Simulation summary

Q: What does hybrid DFT (HSE06) give for the Fe_{Ga}–Sn_{Ga} complex in GaN (charge +1, spin 5/2, about Cs symmetry, nucleus: Ga with 4 N at 1.94 to 1.95 Å, 3.19 Å from the atom with the most spin, mean of 2 alike) (remark: the isotropic part lacks core polarization)?
A: The isotropic hyperfine parameter a(⁶⁹Ga) is 5.90 MHz and the ⁶⁹Ga anisotropic hyperfine parameter b (A∥ = a + 2b) is 0.97 MHz.